[r2SCAN+rVV10] Cs2BaMgCl6 (space group Fm-3m): calculated density = 3.30 g/cc, energy relative to competing phases = 50 meV/atom, cohesive energy (E_coh) = 3.85 eV/atom
[r²SCAN] ZnBa (space group Pm-3m): plasma frequency anisotropy ω_p,mid/ω_p,max along the principal axes = 1
[HSE06, intrinsic part, bands filled at 300 K] Pd2HgH2 (space group I4/mmm): spin-Hall conductivity (SHC) at the HSE06 level = 269 ħ/e S/cm, unconventional spin Hall conductivity (HSE06, spin polarisation along the spin flow) = 104 ħ/e S/cm
[r²SCAN] RhNbP (space group Pnma): highest Γ-point phonon frequency without LO–TO splitting = 394 cm^-1, lowest optical phonon frequency = 77 cm^-1, r.m.s. frequency √⟨ω²⟩ of the vibrational modes = 233 cm^-1
[r²SCAN] Pb2Na3Cl7 (space group C2/m): high-frequency relative permittivity = 3.45
[r2SCAN+rVV10] TiZrTe2 (space group P-6m2): heat of formation = -0.9 eV/atom
[r²SCAN] LaHgO2F (space group Pnma): calculated electronic band gap = 3.1 eV
[GGA-PBEsol] SmBiV2O8 (space group I-4m2): high-frequency relative permittivity = 4.99, lowest optical phonon frequency ω_opt(Γ) = 54 cm^-1, highest optical phonon frequency for q → 0 including the nonanalytic term = 930 cm^-1, negative-permittivity bandwidth in the 770–1250 cm⁻¹ range = 105 cm^-1
[anisotropic Eliashberg theory in PBEsol] PdSrC3 (space group P6/mmm): T_c (aniso. Eliashberg) = 0.5 K
[GGA-PBEsol] IrBa (space group P63/mmc): lowest intraband plasma frequency over all polarization directions = 1.90 eV, largest plasma energy ħω_p along any direction = 8.18 eV, rms group velocity of electrons at the Fermi energy = 7.82 10⁵ m/s, resistivity–mean free path product = 18.4 10⁻¹⁶ Ω m², ρ × λ (best axis) = 7.6 10⁻¹⁶ Ω m², ρλ along the worst axis = 64.3 10⁻¹⁶ Ω m²
[r²SCAN] Nb2BiLaO8 (space group C2): max. k_t² = 9.3 %, highest longitudinal piezoelectric charge constant = 40.6 pC/N, maximum longitudinal piezoelectric constant e_33 = 2.66 C m⁻², largest thin-film transverse piezoelectric coefficient e31,f = 3.35 C m⁻², maximum piezoelectric voltage constant g_33 = 78.2 mV m/N, (e31,f²/ε)_max = 24.8 GPa
[the Wannier-Mott model (on r2SCAN's masses and permittivity)] Hg2Li2S3 (space group I-4m2): exciton Bohr radius (Wannier-Mott model) = 30.2 angstrom, exciton binding energy E_b (Wannier–Mott model) = 0.035 eV
[GGA-PBE] ZnCa (space group Pm-3m): heat of formation = -0.2 eV/atom
[PET-MAD, Reuss's bound at 300 K (on a structure that the potential relaxed and DFT didn't)] Bi2CoHf6 (space group P-62m): bulk modulus in the Reuss approximation at 300 K computed with a machine-learned force field = 103 GPa
[r2SCAN+rVV10] Sr2K2OI4 (space group Ibam): total magnetic moment per atom = 0.0 μB per atom
[r2SCAN, for one domain at 0 K] MgSrH4 (space group Cmc21): magnitude of the longitudinal piezoelectric coefficient d_33 along c = 19.3 pC/N